Crystal; Symmetry; Case; Method; Remark; Result
MgZnO2; Pmc21; Si on O's site, an ordered alloy, on the 2a site with 2 Mg + 2 Zn neighbours at a mean 1.98 Å; DD-RSH-CAM; this charge state isn't settled; "distance between Si and its nearest neighbor Zn in the -1 charge state 2.29 Å; magnitude of the Si displacement from its lattice site for defect charge -1 0.24 Å"
ordered Mg0.125Zn0.875Se; F-43m; Se-site Si, an ordered alloy, on the 16e site with 4 Zn neighbours at a mean 2.47 Å; DD-RSH-CAM; -; "distance between Si and its nearest neighbor Zn in the -1 charge state 2.36 Å; magnitude of the Si displacement from its lattice site for defect charge -1 0.09 Å; distance between Si and its nearest neighbor Zn in the -2 charge state 2.32 Å; magnitude of the Si displacement from its lattice site for defect charge -2 0.02 Å"